DFT results

Ca3SeC3 (P-6m2), -2.25% uniaxial strain along [0001]; B3LYP; lowest Γ-point phonon frequency excluding acoustic modes (imaginary reported as negative): 82.47 cm^-1
trigonal CsK2F3 (P-3m1); r2SCAN+D3(BJ); computed energy band gap: 6.54 eV